Calculated properties

Calculations on a Ga atom (neighbours O at 1.83, 1.86 and 1.96 Å; H at 2.20 Å; nearest metal Ga at 3.01 Å; 1.87 Å from the defect) with the most spin in its sphere at an O vacancy holding two H (charge +1; as H2; the missing O was bonded to 3 Ga; nearest metals Ga at 1.9 Å, Ga at 2.4 Å, Ga at 2.8 Å, Ga at 3.0 Å and Ga at 3.2 Å) in amorphous mixed oxide of indium, gallium and zinc in the atomic proportions 1:4:1 with LAK on r2SCAN geometries (remark: a learned potential made the glass; this form is never the stable one in HSE06) yield a Ns↑ − Ns↓ in the atom's PAW sphere of 0.181 electrons, a l = 1 projected spin population in the atom's PAW augmentation sphere of 0.134 electrons and a spin-up minus spin-down d occupation in the atom's PAW sphere of -0.002 electrons.

Calculations on an O atom (neighbours In at 2.15 Å (which has 4 O), In at 2.16 Å (6 O), Zn at 2.27 Å (5 O), In at 2.29 Å (5 O); 3.55 Å from the defect) at an O vacancy holding one H (charge 0; as H on metal; the missing O was bonded to 2 In and 1 Ga; nearest metals Ga at 1.7 Å, In at 2.6 Å, Ga at 2.9 Å, Zn at 3.2 Å and Ga at 3.5 Å) in low-density amorphous structure of InGaZnO4 at 5.53 grams per cubic centimetre with r2SCAN (remark: a learned potential made the glass; it may ionize in a larger cell; this form is never the stable one in HSE06) yield a Ns↑ − Ns↓ in the atom's PAW sphere of 0.008 electrons and a l = 1 projected spin population in the atom's PAW augmentation sphere of 0.042 electrons.